DFT results

HISS gives near-interfacial O_i defect in an a-HfO₂/a-InGaZn₄O₇ stack (depth of 1.0 Å in amorphous InGaZn₄O₇ from interface 2, 2 O neighbor(s) in charge state +2, 2 Hf and 1 Zn neighbor(s) in charge state -2) (remark: one site in one model; the defect moves or rebonds away from this site; the same calculation in HSE06 missed its lab check) a transition level above valence band of amorphous InGaZn4O7 (+2/0) of 1.42 eV.